Relaxed structures from a DFT study of InMe3 adsorbed on fluorinated rutile GeO2(110), with 5.6 terminal F and 5.6 bridging F per nm²

They can include metastable forms and reference structures, such as a clean host or a free molecule. Learned potentials proposed many of the starting structures, and made any amorphous part.

A slab (C3F24Ge48H9InO84), relaxed in r2SCAN+rVV10 with the first 78 atoms held:
169
Lattice="10.6193 0 0 3.3333 10.0826 0 0 0 34" pbc="T T F"
F 0.001 0 5
F 2.326 1.68 5
F 4.652 3.361 5
F 6.977 5.042 5
F 9.302 6.722 5
F 11.627 8.402 5
F 6.473 0.841 5.663
F 8.798 2.521 5.663
F 11.123 4.201 5.662
F 2.83 5.882 5.662
F 5.155 7.562 5.662
F 7.481 9.243 5.663
Ge 0 0.001 6.717
Ge 2.326 1.681 6.717
Ge 4.651 3.361 6.717
Ge 6.977 5.042 6.717
Ge 9.302 6.722 6.717
Ge 11.627 8.403 6.717
O 8.725 0.173 6.83
O 4.22 1.508 6.831
O 11.05 1.853 6.83
O 6.546 3.189 6.831
O 2.756 3.534 6.83
O 8.871 4.869 6.831
O 5.082 5.214 6.83
O 11.197 6.55 6.83
O 7.407 6.895 6.83
O 2.903 8.23 6.83
O 9.733 8.575 6.83
O 5.228 9.91 6.83
Ge 5.31 0.001 6.934
Ge 7.635 1.681 6.933
Ge 9.961 3.361 6.933
Ge 1.667 5.042 6.933
Ge 3.992 6.722 6.933
Ge 6.318 8.403 6.933
O 6.473 0.841 8.081
O 8.798 2.521 8.082
O 11.123 4.201 8.081
O 2.829 5.882 8.081
O 5.155 7.562 8.081
O 7.48 9.243 8.081
O 0.001 0 8.687
O 2.326 1.681 8.687
O 4.651 3.361 8.687
O 6.977 5.042 8.687
O 9.302 6.722 8.687
O 11.628 8.402 8.687
Ge 1.163 0.841 9.883
Ge 3.489 2.521 9.883
Ge 5.814 4.201 9.883
Ge 8.139 5.882 9.883
Ge 10.465 7.562 9.883
Ge 12.79 9.243 9.883
O 8.341 0.704 9.957
Ge 6.473 0.841 10.008
O 4.604 0.977 9.957
O 10.666 2.385 9.957
Ge 8.798 2.521 10.009
O 6.93 2.657 9.957
O 2.373 4.065 9.957
Ge 11.123 4.201 10.009
O 9.255 4.338 9.958
O 4.698 5.745 9.957
Ge 2.83 5.882 10.008
O 11.581 6.018 9.957
O 7.023 7.426 9.957
Ge 5.155 7.562 10.008
O 3.287 7.699 9.958
O 9.349 9.106 9.957
Ge 7.481 9.243 10.008
O 5.612 9.379 9.957
O 0 0.001 11.112
O 2.326 1.681 11.112
O 4.651 3.361 11.112
O 6.976 5.042 11.112
O 9.302 6.722 11.112
O 11.627 8.403 11.112
O 6.473 0.841 11.892
O 8.797 2.521 11.893
O 11.121 4.2 11.891
O 2.829 5.881 11.889
O 5.157 7.564 11.89
O 7.482 9.244 11.892
Ge 0 0.001 12.984
O 8.752 0.136 13.05
Ge 2.325 1.681 12.984
O 11.077 1.817 13.05
O 6.519 3.226 13.05
Ge 4.651 3.361 12.984
O 2.782 3.499 13.048
O 8.845 4.906 13.05
Ge 6.976 5.042 12.984
O 5.107 5.179 13.047
O 11.171 6.585 13.048
Ge 9.302 6.722 12.984
O 7.433 6.859 13.049
O 2.877 8.265 13.047
Ge 11.627 8.403 12.983
O 5.202 9.947 13.049
Ge 5.311 0.001 13.117
O 4.193 1.545 13.05
Ge 7.635 1.681 13.116
Ge 9.959 3.36 13.118
Ge 12.282 5.039 13.107
Ge 3.994 6.724 13.103
Ge 6.321 8.405 13.114
O 9.759 8.538 13.05
O 6.472 0.841 14.321
O 8.798 2.521 14.322
O 11.126 4.204 14.321
O 2.83 5.883 14.311
O 5.153 7.561 14.317
O 7.48 9.243 14.321
O 2.324 1.684 14.925
O 4.649 3.365 14.925
O 6.973 5.045 14.924
O 9.303 6.721 14.925
O 11.63 8.4 14.924
O 3.335 10.08 14.923
Ge 1.161 0.843 16.067
Ge 3.49 2.519 16.066
Ge 5.817 4.197 16.066
Ge 8.14 5.881 16.067
Ge 10.462 7.566 16.066
Ge 12.787 9.249 16.065
O 8.366 0.669 16.181
O 4.577 1.013 16.182
O 10.694 2.351 16.184
O 6.903 2.694 16.181
O 2.403 4.038 16.192
O 9.231 4.375 16.184
O 4.718 5.71 16.193
Ge 2.829 5.883 16.237
O 11.563 6.057 16.191
O 7.045 7.389 16.186
O 3.258 7.73 16.192
O 9.373 9.071 16.182
O 5.583 9.412 16.186
Ge 6.472 0.841 16.282
Ge 8.798 2.522 16.284
Ge 11.121 4.201 16.281
Ge 5.157 7.564 16.261
Ge 7.481 9.244 16.282
F 0 0.001 17.345
F 2.326 1.683 17.348
F 4.65 3.361 17.349
F 6.975 5.043 17.346
F 9.303 6.723 17.348
F 11.626 8.402 17.349
F 6.471 0.84 18.005
F 8.8 2.522 18.006
F 11.134 4.21 18.007
F 2.829 5.886 18.01
F 5.139 7.552 18.002
F 7.473 9.238 18.006
H 12.791 8.728 19.643
H 5.242 4.373 19.671
H 6.226 5.849 19.877
H 3.893 9.16 19.851
In 3.602 6.479 20.196
C 3.066 8.57 20.244
C 5.388 5.273 20.268
H 1.964 4.27 20.53
H 11.564 5.758 20.499
C 1.831 5.28 20.908
H 5.598 4.972 21.294
H 13.469 8.875 21.268
H 1.863 5.326 21.995

A slab (C3F24Ge48H9InO84), relaxed in r2SCAN+rVV10 with the first 78 atoms held:
169
Lattice="10.6193 0 0 3.3333 10.0826 0 0 0 34" pbc="T T F"
F 0.001 0 5
F 2.326 1.68 5
F 4.652 3.361 5
F 6.977 5.042 5
F 9.302 6.722 5
F 11.627 8.402 5
F 6.473 0.841 5.663
F 8.798 2.521 5.663
F 11.123 4.201 5.662
F 2.83 5.882 5.662
F 5.155 7.562 5.662
F 7.481 9.243 5.663
Ge 0 0.001 6.717
Ge 2.326 1.681 6.717
Ge 4.651 3.361 6.717
Ge 6.977 5.042 6.717
Ge 9.302 6.722 6.717
Ge 11.627 8.403 6.717
O 8.725 0.173 6.83
O 4.22 1.508 6.831
O 11.05 1.853 6.83
O 6.546 3.189 6.831
O 2.756 3.534 6.83
O 8.871 4.869 6.831
O 5.082 5.214 6.83
O 11.197 6.55 6.83
O 7.407 6.895 6.83
O 2.903 8.23 6.83
O 9.733 8.575 6.83
O 5.228 9.91 6.83
Ge 5.31 0.001 6.934
Ge 7.635 1.681 6.933
Ge 9.961 3.361 6.933
Ge 1.667 5.042 6.933
Ge 3.992 6.722 6.933
Ge 6.318 8.403 6.933
O 6.473 0.841 8.081
O 8.798 2.521 8.082
O 11.123 4.201 8.081
O 2.829 5.882 8.081
O 5.155 7.562 8.081
O 7.48 9.243 8.081
O 0.001 0 8.687
O 2.326 1.681 8.687
O 4.651 3.361 8.687
O 6.977 5.042 8.687
O 9.302 6.722 8.687
O 11.628 8.402 8.687
Ge 1.163 0.841 9.883
Ge 3.489 2.521 9.883
Ge 5.814 4.201 9.883
Ge 8.139 5.882 9.883
Ge 10.465 7.562 9.883
Ge 12.79 9.243 9.883
O 8.341 0.704 9.957
Ge 6.473 0.841 10.008
O 4.604 0.977 9.957
O 10.666 2.385 9.957
Ge 8.798 2.521 10.009
O 6.93 2.657 9.957
O 2.373 4.065 9.957
Ge 11.123 4.201 10.009
O 9.255 4.338 9.958
O 4.698 5.745 9.957
Ge 2.83 5.882 10.008
O 11.581 6.018 9.957
O 7.023 7.426 9.957
Ge 5.155 7.562 10.008
O 3.287 7.699 9.958
O 9.349 9.106 9.957
Ge 7.481 9.243 10.008
O 5.612 9.379 9.957
O 0 0.001 11.112
O 2.326 1.681 11.112
O 4.651 3.361 11.112
O 6.976 5.042 11.112
O 9.302 6.722 11.112
O 11.627 8.403 11.112
O 6.473 0.84 11.892
O 8.798 2.521 11.892
O 11.122 4.2 11.892
O 2.828 5.88 11.89
O 5.156 7.562 11.889
O 7.483 9.244 11.891
Ge 0 0 12.983
O 4.194 1.544 13.05
Ge 2.326 1.68 12.984
O 6.519 3.225 13.05
Ge 4.651 3.361 12.984
O 2.782 3.498 13.05
O 8.845 4.906 13.05
Ge 6.977 5.041 12.983
O 5.107 5.179 13.048
O 11.171 6.585 13.049
Ge 9.302 6.722 12.984
O 7.433 6.859 13.048
O 2.878 8.265 13.047
Ge 11.627 8.402 12.984
O 5.203 9.945 13.048
Ge 5.312 0.001 13.117
O 8.752 0.135 13.05
Ge 7.636 1.68 13.116
O 11.077 1.816 13.05
Ge 9.96 3.36 13.117
Ge 12.283 5.039 13.114
Ge 3.991 6.72 13.103
Ge 6.322 8.405 13.107
O 9.759 8.538 13.05
O 6.473 0.84 14.322
O 8.798 2.521 14.321
O 11.124 4.202 14.321
O 2.832 5.883 14.317
O 5.154 7.561 14.311
O 7.478 9.241 14.321
O 2.327 1.678 14.925
O 4.649 3.364 14.923
O 6.975 5.044 14.924
O 9.301 6.723 14.925
O 11.631 8.398 14.924
O 3.336 10.079 14.924
Ge 1.161 0.843 16.066
Ge 3.49 2.519 16.067
Ge 5.817 4.195 16.065
Ge 8.142 5.878 16.066
Ge 10.464 7.563 16.067
Ge 12.787 9.246 16.065
O 8.367 0.668 16.181
O 4.577 1.01 16.183
O 10.693 2.349 16.182
O 6.904 2.692 16.181
O 2.401 4.032 16.186
O 9.231 4.373 16.183
O 4.726 5.714 16.192
O 11.559 6.055 16.186
O 7.041 7.387 16.191
Ge 5.156 7.561 16.236
O 3.267 7.734 16.193
O 9.373 9.069 16.183
O 5.582 9.406 16.192
Ge 6.473 0.84 16.284
Ge 8.798 2.52 16.283
Ge 11.123 4.2 16.283
Ge 2.828 5.88 16.261
Ge 7.482 9.243 16.281
F 0.002 0.001 17.349
F 2.325 1.678 17.348
F 4.651 3.36 17.346
F 6.978 5.042 17.349
F 9.3 6.721 17.348
F 11.628 8.402 17.346
F 6.471 0.839 18.006
F 8.8 2.521 18.005
F 11.131 4.206 18.007
F 2.845 5.892 18.002
F 5.156 7.558 18.01
F 7.47 9.233 18.007
H 5.803 4.715 19.644
H 13.363 9.077 19.666
H 4.08 4.289 19.854
H 12.377 7.601 19.866
C 4.91 4.877 20.246
In 4.379 6.969 20.195
C 13.213 8.177 20.261
H 7.035 7.691 20.505
H 6.018 9.18 20.51
C 6.147 8.176 20.902
H 5.125 4.572 21.27
H 12.998 8.476 21.287
H 6.108 8.144 21.99

A slab (C3F24Ge48H9InO84), relaxed in r2SCAN+rVV10 with the first 78 atoms held:
169
Lattice="10.6193 0 0 3.3333 10.0826 0 0 0 34" pbc="T T F"
F 0.001 0 5
F 2.326 1.68 5
F 4.652 3.361 5
F 6.977 5.042 5
F 9.302 6.722 5
F 11.627 8.402 5
F 6.473 0.841 5.663
F 8.798 2.521 5.663
F 11.123 4.201 5.662
F 2.83 5.882 5.662
F 5.155 7.562 5.662
F 7.481 9.243 5.663
Ge 0 0.001 6.717
Ge 2.326 1.681 6.717
Ge 4.651 3.361 6.717
Ge 6.977 5.042 6.717
Ge 9.302 6.722 6.717
Ge 11.627 8.403 6.717
O 8.725 0.173 6.83
O 4.22 1.508 6.831
O 11.05 1.853 6.83
O 6.546 3.189 6.831
O 2.756 3.534 6.83
O 8.871 4.869 6.831
O 5.082 5.214 6.83
O 11.197 6.55 6.83
O 7.407 6.895 6.83
O 2.903 8.23 6.83
O 9.733 8.575 6.83
O 5.228 9.91 6.83
Ge 5.31 0.001 6.934
Ge 7.635 1.681 6.933
Ge 9.961 3.361 6.933
Ge 1.667 5.042 6.933
Ge 3.992 6.722 6.933
Ge 6.318 8.403 6.933
O 6.473 0.841 8.081
O 8.798 2.521 8.082
O 11.123 4.201 8.081
O 2.829 5.882 8.081
O 5.155 7.562 8.081
O 7.48 9.243 8.081
O 0.001 0 8.687
O 2.326 1.681 8.687
O 4.651 3.361 8.687
O 6.977 5.042 8.687
O 9.302 6.722 8.687
O 11.628 8.402 8.687
Ge 1.163 0.841 9.883
Ge 3.489 2.521 9.883
Ge 5.814 4.201 9.883
Ge 8.139 5.882 9.883
Ge 10.465 7.562 9.883
Ge 12.79 9.243 9.883
O 8.341 0.704 9.957
Ge 6.473 0.841 10.008
O 4.604 0.977 9.957
O 10.666 2.385 9.957
Ge 8.798 2.521 10.009
O 6.93 2.657 9.957
O 2.373 4.065 9.957
Ge 11.123 4.201 10.009
O 9.255 4.338 9.958
O 4.698 5.745 9.957
Ge 2.83 5.882 10.008
O 11.581 6.018 9.957
O 7.023 7.426 9.957
Ge 5.155 7.562 10.008
O 3.287 7.699 9.958
O 9.349 9.106 9.957
Ge 7.481 9.243 10.008
O 5.612 9.379 9.957
O 0 0.001 11.112
O 2.326 1.681 11.112
O 4.651 3.361 11.112
O 6.976 5.042 11.112
O 9.302 6.722 11.112
O 11.627 8.403 11.112
O 6.473 0.841 11.892
O 8.798 2.521 11.892
O 11.122 4.2 11.892
O 2.828 5.88 11.89
O 5.156 7.563 11.889
O 7.483 9.244 11.89
Ge 0 0.001 12.983
O 8.752 0.136 13.05
O 4.194 1.545 13.05
Ge 2.326 1.681 12.984
O 6.519 3.226 13.05
Ge 4.651 3.361 12.984
O 2.782 3.498 13.049
O 8.845 4.906 13.05
Ge 6.977 5.042 12.983
O 5.107 5.179 13.047
O 11.171 6.585 13.049
Ge 9.302 6.722 12.984
O 7.433 6.859 13.048
O 2.878 8.265 13.047
Ge 11.627 8.403 12.984
O 9.759 8.539 13.05
O 5.203 9.946 13.048
Ge 5.312 0.002 13.117
Ge 7.636 1.681 13.116
O 11.077 1.817 13.05
Ge 9.96 3.361 13.117
Ge 12.283 5.04 13.114
Ge 3.991 6.721 13.103
Ge 6.322 8.405 13.107
O 6.473 0.841 14.322
O 8.798 2.521 14.321
O 11.124 4.202 14.322
O 2.832 5.884 14.318
O 5.154 7.562 14.311
O 7.478 9.241 14.321
O 2.327 1.679 14.925
O 4.649 3.365 14.924
O 6.974 5.045 14.924
O 9.301 6.724 14.925
O 11.631 8.399 14.924
O 3.336 10.08 14.924
Ge 1.161 0.844 16.066
Ge 3.49 2.52 16.067
Ge 5.817 4.197 16.066
Ge 8.142 5.879 16.066
Ge 10.464 7.564 16.067
Ge 12.787 9.248 16.065
O 8.367 0.669 16.181
O 4.577 1.012 16.183
O 10.693 2.35 16.182
O 6.904 2.693 16.181
O 2.401 4.033 16.186
O 9.23 4.374 16.182
O 4.726 5.715 16.193
O 11.559 6.056 16.186
O 7.041 7.388 16.191
Ge 5.156 7.563 16.236
O 3.267 7.735 16.193
O 9.373 9.07 16.183
O 5.582 9.408 16.191
Ge 6.473 0.841 16.284
Ge 8.798 2.521 16.283
Ge 11.123 4.201 16.283
Ge 2.828 5.88 16.263
Ge 7.482 9.244 16.281
F 0.002 0.002 17.348
F 2.325 1.679 17.347
F 4.651 3.362 17.346
F 6.979 5.043 17.349
F 9.3 6.722 17.347
F 11.628 8.402 17.346
F 6.471 0.84 18.006
F 8.8 2.522 18.005
F 11.131 4.207 18.007
F 2.845 5.893 18.003
F 5.156 7.563 18.009
F 7.47 9.235 18.007
H 5.841 4.768 19.663
H 13.347 9.093 19.667
H 4.121 4.324 19.851
H 12.381 7.602 19.853
In 4.389 7.005 20.203
C 4.939 4.919 20.255
C 13.205 8.188 20.258
H 7.028 7.785 20.513
H 5.98 9.251 20.51
C 6.13 8.251 20.906
H 5.146 4.61 21.28
H 12.977 8.481 21.283
H 6.089 8.224 21.994

A slab (C3F24Ge48H9InO84), relaxed in r2SCAN+rVV10 with the first 78 atoms held:
169
Lattice="10.6193 0 0 3.3333 10.0826 0 0 0 34" pbc="T T F"
F 0.001 0 5
F 2.326 1.68 5
F 4.652 3.361 5
F 6.977 5.042 5
F 9.302 6.722 5
F 11.627 8.402 5
F 6.473 0.841 5.663
F 8.798 2.521 5.663
F 11.123 4.201 5.662
F 2.83 5.882 5.662
F 5.155 7.562 5.662
F 7.481 9.243 5.663
Ge 0 0.001 6.717
Ge 2.326 1.681 6.717
Ge 4.651 3.361 6.717
Ge 6.977 5.042 6.717
Ge 9.302 6.722 6.717
Ge 11.627 8.403 6.717
O 8.725 0.173 6.83
O 4.22 1.508 6.831
O 11.05 1.853 6.83
O 6.546 3.189 6.831
O 2.756 3.534 6.83
O 8.871 4.869 6.831
O 5.082 5.214 6.83
O 11.197 6.55 6.83
O 7.407 6.895 6.83
O 2.903 8.23 6.83
O 9.733 8.575 6.83
O 5.228 9.91 6.83
Ge 5.31 0.001 6.934
Ge 7.635 1.681 6.933
Ge 9.961 3.361 6.933
Ge 1.667 5.042 6.933
Ge 3.992 6.722 6.933
Ge 6.318 8.403 6.933
O 6.473 0.841 8.081
O 8.798 2.521 8.082
O 11.123 4.201 8.081
O 2.829 5.882 8.081
O 5.155 7.562 8.081
O 7.48 9.243 8.081
O 0.001 0 8.687
O 2.326 1.681 8.687
O 4.651 3.361 8.687
O 6.977 5.042 8.687
O 9.302 6.722 8.687
O 11.628 8.402 8.687
Ge 1.163 0.841 9.883
Ge 3.489 2.521 9.883
Ge 5.814 4.201 9.883
Ge 8.139 5.882 9.883
Ge 10.465 7.562 9.883
Ge 12.79 9.243 9.883
O 8.341 0.704 9.957
Ge 6.473 0.841 10.008
O 4.604 0.977 9.957
O 10.666 2.385 9.957
Ge 8.798 2.521 10.009
O 6.93 2.657 9.957
O 2.373 4.065 9.957
Ge 11.123 4.201 10.009
O 9.255 4.338 9.958
O 4.698 5.745 9.957
Ge 2.83 5.882 10.008
O 11.581 6.018 9.957
O 7.023 7.426 9.957
Ge 5.155 7.562 10.008
O 3.287 7.699 9.958
O 9.349 9.106 9.957
Ge 7.481 9.243 10.008
O 5.612 9.379 9.957
O 0 0.001 11.112
O 2.326 1.681 11.112
O 4.651 3.361 11.112
O 6.976 5.042 11.112
O 9.302 6.722 11.112
O 11.627 8.403 11.112
O 6.471 0.838 11.889
O 8.799 2.52 11.888
O 11.126 4.202 11.89
O 2.831 5.881 11.891
O 5.155 7.561 11.891
O 7.48 9.241 11.891
Ge 0.001 0 12.985
O 8.751 0.138 13.048
O 4.194 1.543 13.047
Ge 2.325 1.68 12.985
O 11.075 1.817 13.048
O 6.521 3.223 13.045
Ge 4.651 3.36 12.984
O 2.782 3.497 13.049
O 8.846 4.904 13.046
Ge 6.977 5.041 12.983
O 5.109 5.177 13.05
O 11.171 6.585 13.048
Ge 9.303 6.722 12.985
O 7.434 6.857 13.05
O 2.876 8.267 13.048
Ge 11.628 8.402 12.985
O 9.759 8.539 13.05
O 5.201 9.947 13.048
Ge 7.633 1.678 13.105
Ge 9.964 3.363 13.106
Ge 1.669 5.043 13.116
Ge 3.993 6.722 13.116
Ge 6.317 8.402 13.116
Ge 8.641 10.081 13.116
O 6.474 0.842 14.318
O 8.796 2.522 14.31
O 11.121 4.2 14.319
O 2.829 5.883 14.32
O 5.155 7.562 14.32
O 7.48 9.243 14.32
O 0 0 14.925
O 2.324 1.678 14.924
O 4.654 3.354 14.92
O 6.981 5.035 14.924
O 9.306 6.717 14.923
O 11.628 8.404 14.925
Ge 1.165 0.835 16.068
Ge 3.488 2.518 16.065
Ge 5.81 4.203 16.061
Ge 8.139 5.884 16.065
Ge 10.467 7.56 16.067
Ge 12.794 9.238 16.069
O 8.373 0.675 16.189
O 4.582 1.011 16.187
O 10.683 2.345 16.187
Ge 8.798 2.522 16.237
O 6.908 2.693 16.195
O 2.397 4.026 16.176
O 9.227 4.368 16.191
O 4.725 5.708 16.177
O 11.554 6.051 16.188
O 7.051 7.388 16.179
O 3.262 7.732 16.185
O 9.378 9.069 16.18
O 5.588 9.412 16.185
Ge 6.473 0.835 16.271
Ge 11.127 4.199 16.276
Ge 2.831 5.879 16.283
Ge 5.156 7.56 16.282
Ge 7.481 9.239 16.283
F 2.321 1.679 17.346
F 4.647 3.36 17.342
F 6.978 5.039 17.349
F 9.302 6.72 17.345
F 11.628 8.406 17.348
F 0 0 17.35
F 6.496 0.832 18.003
F 8.796 2.533 18.008
F 11.126 4.177 18.003
F 2.834 5.87 18.005
F 5.163 7.551 18.005
F 7.489 9.24 18.006
H 5.54 2.31 19.627
H 5.678 4.124 19.671
H 8.217 5.685 19.829
H 9.884 5.037 19.888
H 8.212 0.285 20.117
C 5.892 3.182 20.174
In 8.116 2.976 20.257
C 8.895 5 20.337
H 9.838 0.883 20.535
C 8.772 0.983 20.738
H 5.517 3.194 21.196
H 8.951 5.281 21.39
H 8.581 0.757 21.787

A slab (C3F24Ge48H9InO84), relaxed in r2SCAN+rVV10 with the first 78 atoms held:
169
Lattice="10.6193 0 0 3.3333 10.0826 0 0 0 34" pbc="T T F"
F 0.001 0 5
F 2.326 1.68 5
F 4.652 3.361 5
F 6.977 5.042 5
F 9.302 6.722 5
F 11.627 8.402 5
F 6.473 0.841 5.663
F 8.798 2.521 5.663
F 11.123 4.201 5.662
F 2.83 5.882 5.662
F 5.155 7.562 5.662
F 7.481 9.243 5.663
Ge 0 0.001 6.717
Ge 2.326 1.681 6.717
Ge 4.651 3.361 6.717
Ge 6.977 5.042 6.717
Ge 9.302 6.722 6.717
Ge 11.627 8.403 6.717
O 8.725 0.173 6.83
O 4.22 1.508 6.831
O 11.05 1.853 6.83
O 6.546 3.189 6.831
O 2.756 3.534 6.83
O 8.871 4.869 6.831
O 5.082 5.214 6.83
O 11.197 6.55 6.83
O 7.407 6.895 6.83
O 2.903 8.23 6.83
O 9.733 8.575 6.83
O 5.228 9.91 6.83
Ge 5.31 0.001 6.934
Ge 7.635 1.681 6.933
Ge 9.961 3.361 6.933
Ge 1.667 5.042 6.933
Ge 3.992 6.722 6.933
Ge 6.318 8.403 6.933
O 6.473 0.841 8.081
O 8.798 2.521 8.082
O 11.123 4.201 8.081
O 2.829 5.882 8.081
O 5.155 7.562 8.081
O 7.48 9.243 8.081
O 0.001 0 8.687
O 2.326 1.681 8.687
O 4.651 3.361 8.687
O 6.977 5.042 8.687
O 9.302 6.722 8.687
O 11.628 8.402 8.687
Ge 1.163 0.841 9.883
Ge 3.489 2.521 9.883
Ge 5.814 4.201 9.883
Ge 8.139 5.882 9.883
Ge 10.465 7.562 9.883
Ge 12.79 9.243 9.883
O 8.341 0.704 9.957
Ge 6.473 0.841 10.008
O 4.604 0.977 9.957
O 10.666 2.385 9.957
Ge 8.798 2.521 10.009
O 6.93 2.657 9.957
O 2.373 4.065 9.957
Ge 11.123 4.201 10.009
O 9.255 4.338 9.958
O 4.698 5.745 9.957
Ge 2.83 5.882 10.008
O 11.581 6.018 9.957
O 7.023 7.426 9.957
Ge 5.155 7.562 10.008
O 3.287 7.699 9.958
O 9.349 9.106 9.957
Ge 7.481 9.243 10.008
O 5.612 9.379 9.957
O 0 0.001 11.112
O 2.326 1.681 11.112
O 4.651 3.361 11.112
O 6.976 5.042 11.112
O 9.302 6.722 11.112
O 11.627 8.403 11.112
O 6.462 0.832 11.891
O 8.799 2.521 11.882
O 11.138 4.212 11.893
O 2.826 5.88 11.905
O 5.151 7.559 11.896
O 7.483 9.244 11.9
Ge 0.001 0 12.984
Ge 2.326 1.681 12.989
Ge 4.651 3.361 12.99
Ge 6.976 5.041 12.984
Ge 9.302 6.722 12.987
Ge 11.628 8.402 12.989
Ge 5.311 0.001 13.132
O 8.748 0.141 13.063
O 4.196 1.541 13.077
Ge 7.617 1.667 13.072
O 11.075 1.82 13.063
O 6.522 3.22 13.062
Ge 9.983 3.377 13.071
O 2.783 3.497 13.08
O 8.847 4.902 13.063
Ge 1.671 5.044 13.148
O 5.109 5.177 13.076
O 11.17 6.586 13.081
Ge 3.986 6.717 13.117
O 7.433 6.858 13.073
O 2.876 8.268 13.077
Ge 6.316 8.401 13.1
O 9.757 8.541 13.077
O 5.202 9.946 13.074
O 8.798 2.521 14.269
O 5.158 7.565 14.333
O 7.477 9.239 14.339
O 6.487 0.851 14.355
O 11.106 4.188 14.354
O 2.834 5.884 14.357
O 10.612 0.016 14.963
O 2.316 1.685 14.965
O 4.667 3.346 14.966
O 6.985 5.027 14.96
O 9.3 6.711 14.963
O 11.62 8.424 14.964
Ge 1.166 0.836 16.11
Ge 3.485 2.526 16.107
Ge 8.798 2.522 16.062
Ge 5.806 4.214 16.112
Ge 8.131 5.883 16.105
Ge 10.47 7.556 16.097
Ge 12.801 9.235 16.111
O 2.391 4.031 16.244
O 4.725 5.726 16.241
O 11.553 6.047 16.239
Ge 5.15 7.561 16.245
O 3.274 7.733 16.236
Ge 7.486 9.243 16.246
O 8.388 0.705 16.317
Ge 6.472 0.843 16.34
O 4.578 0.998 16.263
O 10.649 2.341 16.312
O 6.945 2.701 16.314
Ge 11.126 4.203 16.347
O 9.206 4.337 16.308
Ge 2.826 5.88 16.32
O 7.041 7.4 16.252
O 9.367 9.073 16.26
O 5.599 9.406 16.255
F 2.327 1.682 17.412
F 4.648 3.359 17.408
F 6.961 5.063 17.417
F 9.304 6.726 17.412
F 11.623 8.399 17.411
F 3.351 10.062 17.422
F 6.483 0.85 18.089
F 11.097 4.192 18.086
F 2.838 5.897 18.057
F 5.156 7.583 18.06
F 7.485 9.207 18.076
H 9.662 8.613 19.315
H 8.148 6.365 19.616
In 6.367 8.37 19.849
H 4.232 10.001 19.835
H 2.396 0.875 19.9
H 6.555 5.698 20.019
C 7.266 6.491 20.242
C 1.879 0.004 20.3
C 9.736 8.958 20.343
H 10.414 9.803 20.408
F 8.454 9.421 20.737
H 10.014 8.153 21.021
H 7.561 6.432 21.289
H 1.763 0.118 21.377
